formula & symmetry & system & method & true stress at 1% tensile strain [GPa] & true stress at 2.5% tensile strain [GPa] & true stress at 5% tensile strain [GPa] & true stress at 7.5% tensile strain [GPa] & true stress at 10% tensile strain [GPa] & true stress at 12.5% tensile strain [GPa] \\
\hline
wolfram & Im$\bar{3}$m, no. 229 & ordered Mo-for-W substitution (1 per 16 W sites), neutral W$_{15}$Mo supercell, space group Pm-3m, uniaxial tension along [100], transverse stresses relaxed & DFT-r2SCAN & 4.21 & 10.0 & 18.8 & 25.7 & 30.0 & 31.6 \\